Simulation summary

Formula; Space group; Functional; Result
AuAlS2; I-42d; DFT (LDA); formation enthalpy -0.69 eV atom⁻¹
monoclinic C2H6N4Se2; P2_1/c, monoclinic; HSE06+D3; calculated E_gap 2.19 eV